HSE06@PBE run on α-quartz GeO2 in P3221 finished: computed band gap = 4.86 eV [measured: band gap 6.6 eV (hexagonal, quartz type)]
r²SCAN+rVV10 run on TiSnSe4 in C2/m finished: density of states within about 0.2 eV of the Fermi level = 0.284 states/eV per atom
DFT-LDA run on Ti4S4Te3Se, 2D sheet (remark: doubtful: the cell and its end members may not have kept one structure) finished: energy of mixing from TiSSe and TiSTe as such sheets = -4.004 meV/atom
DFT (PBE) run on ullmannite-type PdSbTe(001) surface, 6.6-Å-thick slab finished: ionization potential = 4.65 eV
r2SCAN meta-GGA run on Li2TaNbO6 in R-3, (11-20) surface, 10.3 Å film finished: surface energy = 1.15 J/m²
r2SCAN meta-GGA run on CdH2 in Fm-3m, cubic finished: lattice constant a = 5.053 Å, density = 5.892 g/cm³, mean distance to the nearest neighbour = 2.188 Å, mean distance from H to its 4 nearest neighbours = 2.188 Å
DFT (PBEsol) run on tetragonal CsO2 in I4/mmm, (001) surface, 17.9 Å film finished: density of states within about 0.2 eV of the Fermi level = 2.169 states/eV per atom
DFT-LDA run on BaSr3Cl8 in Pm-3m, cubic finished: bulk modulus = 44 GPa
DFT (PBE) run on Sc2GaN3 in P-3m1, (10-10) surface, 10.9 Å film finished: ionization potential = 4.32 eV
DFT (PBE) run on Ba2Pd7Hg3O14 in C2/m, monoclinic, neutral missing O atom (VO) (site 5 of 5), supercell of 26 atoms finished: density of states within about 0.4 eV of the Fermi level = 0.262 states/eV per atom
r2SCAN meta-GGA run on Hf2ZrC3(001) surface in Immm, orthorhombic, 4.9-Å-thick slab (remark: doubtful: it includes the strain energy of another functional's geometry) finished: surface energy = 4.04 J/m²
DFT (PBE) run on Ta2CoNiSi2 in R3m, neutral Ni-on-Si antisite (next to 3 Co and 1 Ni), 24-atom cell, from the pure elements (remark: doubtful: it includes the strain energy of another functional's geometry) finished: formation energy = 0.12 eV